RPBE//r²SCAN+rVV10 run on α-cristobalite SiO2(101) with 4.9 single Si-OH groups per nm², reaction O-Mn(C5H5)* + H2 → O-MnH* + CpH (co-reactant's ligand exchange; following O-H* + MnCp2 → O-Mn(C5H5)* + CpH; the grafted Mn is bonded to one O and one OH of the surface), 1.63 nm² simulation cell (remark: not checked against measurements; the reference surface isn't in its lowest form; the reference surface relaxed to a lower form) finished: adsorption energy of the reactant before it reacts (negative values mean binding) = 0.08 eV